compound  space group  case  theory  remark  result  expt.
W₃Sb  Pm-3n, no. 223  -  r2SCAN+rVV10  -  formation energy from the elements 0.51 eV per atom  -
HfSBr  R3m, no. 160  -  r2SCAN+rVV10  the magnetic order is undecided  total magnetic moment per atom 0.27 μ_B/atom  -
Tm8CAs6  Fm-3m  -  DFT-r2SCAN  -  cell volume per atom 23.8 Å³/atom  -
Rb₂InHfV₃O₁₂  P2₁3, no. 198  -  r2SCAN+U  -  cell volume per atom 16.3 Å³/atom  -
PtSi₂  P4/mmm, no. 123  -  DFT-r2SCAN  -  theoretical density 8.61 g cm⁻³; energy above the convex hull of competing phases 437 meV atom⁻¹; cohesive energy per atom 5.02 eV per atom; D(E_F) 0.31 per eV per atom  -
Cs2NiTe2  Pbam  temperature: 600, bands: hse06, doping: 21  Boltzmann transport with scattering in proportion to the density of states (r2SCAN's bands fitted to HSE06's, with spin-orbit coupling)  -  Seebeck coefficient α with DOS-proportional scattering at an n-type doping level of 10²¹ cm⁻³ and 600 K -155 μV/K; p-type Seebeck coefficient S (p = 10²¹ cm⁻³, T = 600 K, τ⁻¹ ∝ DOS) 38 μV/K  -
NiZnGe  F-43m  spin-orbit: if heavy  isotropic Eliashberg theory in r2SCAN  -  superconducting critical temperature T_c from the isotropic Eliashberg equations 0.5 K  -
ScZr₂B₂N₂  R-3m, no. 166  -  DFT-r2SCAN  -  total magnetic moment per atom 0.00 μ_B/atom  -
NaY₃Se₄  Cmmm, no. 65  -  DFT-r2SCAN  -  formation energy from the elements -2.01 eV per atom  -
ErPd5As  P4/mmm  -  DFT-r2SCAN  -  bulk modulus B_0 151 GPa  -
Pt₄Ge₃Sb₂Te₃  R3, no. 146  temperature: 300, bands: hse06, carriers: holes, doping: 19  phonons at Γ and the response to a field (r2SCAN+rVV10)  -  ε_static as supplied to AMSET 34.5; effective polar phonon energy 22 meV  -
TaSi2N4  P63/mmc  -  DFT-r2SCAN  -  theoretical density 6.44 g cm⁻³; energy above the convex hull of competing phases 104 meV atom⁻¹; cohesive energy per atom 6.39 eV per atom  -
(101) CrB-type scandium monosilicide surface  Cmcm, no. 63  -  DFT-r2SCAN  -  specific surface energy 1.32 J m-2  -
GdCuO₂  R-3m, no. 166  temperature: 300, mass of: Cu, mass: 197.0  Boltzmann equation in PET-OMat, on a structure that the potential relaxed and DFT didn't, with Cu's mass set to 197  without scattering by spins  mean phonon thermal conductivity at room temperature from ML-potential Boltzmann transport with mass substitution on one element 11.19 W/(m K); lattice thermal conductivity along the most conductive direction at room temperature from the Boltzmann transport equation (machine-learned potential, atomic mass of one element changed) 14.51 W/(m K); phonon thermal conductivity κ_ph in the lowest-κ direction at room temperature, from the Boltzmann equation with an ML potential and a modified mass for one element 9.53 W/(m K); ratio of maximum to minimum directional lattice thermal conductivity at room temperature from the Boltzmann transport equation with a machine learning potential and a modified atomic mass for one element 1.52; MLIP-BTE mean phonon thermal conductivity κ_ph at room temperature with no isotopic disorder and the atomic mass of one element replaced 11.51 W/(m K); a-axis lattice thermal conductivity at room temperature (BTE, machine-learned potential, atomic mass of one element modified) 9.53 W/(m K)  -
LiTlCuInTe₄  I-4, no. 82  temperature: 300  Boltzmann equation in PET-MAD, on a structure that the potential relaxed and DFT didn't  -  Tr(κ_L)/3 at room temperature (BTE, ML interatomic potential) 3.93 W/(m K); lattice contribution to the thermal conductivity at room temperature, maximum over all directions (Boltzmann transport, machine-learnt potential) 4.02 W/(m K); κ_L along the lowest-κ direction at room temperature (MLIP, BTE) 3.75 W/(m K); ratio of largest to smallest principal lattice thermal conductivity at room temperature from the phonon Boltzmann equation with a machine-learnt potential 1.07; isotropic average of κ_l at room temperature in the absence of isotopic disorder (MLFF-based Boltzmann transport calculation) 3.97 W/(m K); mean relative phonon linewidth at room temperature (BTE, machine-learning potential) 2.03 %  -
Cu₂MgO₄  Fd-3m, no. 227  -  DFT-r2SCAN  -  theoretical lowest direct bandgap 1.42 eV  -
(111) CsKNaAlH₂F₄ surface  I-4m2, no. 119  -  r2SCAN+rVV10  -  specific surface energy 0.50 J m-2  -
MoTeSe  R3m, no. 160  -  DFT-HSE06  -  theoretical lowest direct bandgap 1.70 eV; theoretical E_g (with SOC) 1.14 eV  -
ZnCoS₂  P-4m2, no. 115  -  r2SCAN+rVV10  -  theoretical bandgap 1.46 eV  -
CAsOF7  Cm  -  r2SCAN+D4  -  formation energy from the elements -2.02 eV per atom  -
LiCuO2  P21/c  -  r2SCAN+U+rVV10  -  cell volume per atom 8.8 Å³/atom  -
TiNbRu₄Ga₂  P4/mmm, no. 123  -  DFT-PBEsol  -  total magnetic moment per atom 0.00 μ_B/atom  -
Sr₂BeSi₂O₇  P-42₁m, no. 113  -  r2SCAN, of the electrons alone, at long wavelengths  -  linear birefringence 0.024; index of refraction (n) 1.679  -
Zn4Si8O17(BO3)2  P1  -  DFT-r2SCAN  -  ion-clamped dielectric constant 2.41; lowest optical phonon frequency at Γ 55 cm⁻¹; ω_max(Γ) with LO–TO splitting 1448 cm⁻¹  -
PdPtZn₂  P4/mmm, no. 123  -  DFT-r2SCAN  -  cell volume per atom 14.0 Å³/atom  -
TiBi₄  P4/mcc, no. 124  -  the Boltzmann equation for a metal (r2SCAN, scaled by Ziman's formula, with PBEsol's spin-orbit correction)  -  phonon-limited resistivity at 77 K from the Ziman formula (r2SCAN, including any spin-orbit correction) 27.03 micro-ohm cm  -
MgHf₂N₃  P-3m1, no. 164  spin-orbit: if heavy  Ziman's formula (on r2SCAN's electron-phonon coupling, with PBEsol's spin-orbit correction)  -  temperature coefficient of the phonon-limited resistivity at room temperature (r2SCAN, with any spin-orbit correction) 0.394 % per K  -
Cd3Ga2Si2As2P2S4  Pc  -  DFT-r2SCAN  -  bulk modulus B_0 48 GPa  -
ZrS2  P-3m1  -  HSE06+D3  -  theoretical lowest direct bandgap 2.21 eV; theoretical density 4.02 g cm⁻³; energy above the convex hull of competing phases -48 meV atom⁻¹  density = 3.87 g/cm³ (C6 (CdI2 type), 298 K)
(010) palladium disulfide surface  Pnnm, no. 58  -  DFT-r2SCAN  -  specific surface energy 0.08 J m-2  -
BaLa₃LuSi₃O₁₃  P6₃, no. 173  temperature: 300  DFT-HSE06  -  lattice part of the thermal conductivity parallel to c at room temperature (Boltzmann transport theory, HSE06 hybrid DFT) 2.35 W/(m K)  -
(11-20) Mg₅Ag₅Sb surface  P3m1, no. 156  -  r2SCAN+rVV10  -  specific surface energy 0.96 J m-2  -